Simulation summary

| Crystal | Case | Theory | Remark | Result |
|---|---|---|---|---|
| the reaction SiH3Cl* → SiH3* + Cl* on Ni-terminated δ-Ni2Si(100) (axes b < a < c) precovered with 5.7 Cl per nm² | 1.05 nm² cell | RPBE//rev-vdW-DF2 | the barrier may be too high, as the path starts above the reactants' lowest state | reverse barrier referenced to the products adsorbed separately 0.40 eV; transition-state energy referenced to the vapour-phase reactant 0.10 eV; change in apparent activation energy relative to the clean surface, both measured from the gas phase 0.50 eV |
| Cl loss from MoCl5* to give MoCl4* and Cl* on the Si-terminated (110) facet of Mo3Si already carrying 8.9 Si adatoms per nm² | 1.35 nm² surface supercell | RPBE//rev-vdW-DF2 | further bonds break past the saddle | reverse barrier referenced to the products adsorbed separately 0.80 eV; transition-state energy referenced to the vapour-phase reactant -0.89 eV; change in apparent activation energy relative to the clean surface, both measured from the gas phase 0.86 eV |
| the reaction Si2H6* → SiH3SiH2* + H* on Rh(211) precovered with 5.6 Cl per nm² | 1.07 nm² cell | RPBE//rev-vdW-DF2 | a bond is so stretched that an adsorbate may be little more than its pieces; an adsorbed state may be short-lived; the saddle has no imaginary mode on a rigid slab; the saddle is mainly another motion than the bond's breaking | reverse barrier referenced to the products adsorbed separately 1.24 eV |
| Si3H8* → SiH3SiH2* + SiH3* step on Si-terminated tetragonal-phase WSi2(112) at a CH3 pre-coverage of 4.8 nm⁻² | 1.24 nm² surface supercell | r2SCAN+rVV10//rev-vdW-DF2 | the same calculation in rev-vdW-DF2 missed its lab check on clean surfaces' barriers; the layer rearranges into a higher form than its reference, and a lower one may exist; the barrier may be too high, as the path starts above the reactants' lowest state; DFT didn't follow the whole path | reverse barrier referenced to the products adsorbed separately 1.43 eV |
| *CH3CH2I → *C2H5 + *I on Mo(110) predosed with chlorine to 8.9 atoms nm⁻² | 1.12 nm² surface supercell | r2SCAN+rVV10//rev-vdW-DF2 | the same calculation in rev-vdW-DF2 missed its lab check on clean surfaces' barriers; the layer rearranges into a higher form than its reference, and a lower one may exist; the barrier may be too high, as the path starts above the reactants' lowest state; the saddle is mainly another motion than the bond's breaking | reverse barrier referenced to the products adsorbed separately 1.10 eV |
| decomposition of SiH2I2* to SiH2I* + I* over Co/Si-terminated CoSi(100) in the presence of preadsorbed atomic chlorine (8.5 atoms/nm²) | 1.17 nm² surface supercell | optB88-vdW//rev-vdW-DF2 | the same calculation in rev-vdW-DF2 missed its lab check on clean surfaces' barriers; the surface itself rearranges; the layer rearranges into a higher form than its reference, and a lower one may exist; the saddle has no imaginary mode on a rigid slab; the barrier may be too low, as DFT didn't follow the whole path | reverse barrier referenced to the products adsorbed separately 0.93 eV |
| reaction Si2H6* + Br* → SiH3SiH2* + HBr* on Si-terminated TaSi2(10-12) precovered with 7.9 Br per nm² | 1.53 nm² surface supercell | r2SCAN+rVV10//rev-vdW-DF2 | the same calculation in rev-vdW-DF2 missed its lab check on clean surfaces' barriers; the surface itself rearranges; an adsorbed state may be short-lived; the layer has a lower arrangement that the search missed; the barrier may be too high, as the path starts above the reactants' lowest state; the layer rearranges into a higher form than its reference, and a lower one may exist; may include a further rebuilding of the surface | reverse barrier referenced to the products adsorbed separately 1.32 eV |
| surface reaction HCOOH* → HCO* + OH* on the (0001) facet of Ru precovered with 2.5 acac nm⁻² | 1.59 nm² cell, acac: acetylacetonate | RPBE//rev-vdW-DF2 | an adsorbed state may be short-lived; the top lies below the separated reactants or products | reverse barrier referenced to the products adsorbed separately 0.66 eV |